Computed values

| Compound | Space group | Theory | Result |
|---|---|---|---|
| RuCl2F5 | P-1 | r²SCAN+rVV10 | states at the Fermi level per eV per atom of its element (Ru 4d) 0.67; states at the Fermi level per eV per atom of its element (Cl 3p) 0.74; states at the Fermi level per eV per atom of its element (F 2p) 0.066 |
| Tl2AgU2Te6 | C2/m | r²SCAN+rVV10 | calculated least direct gap 0.38 eV; calculated band gap with spin-orbit coupling 0.30 eV |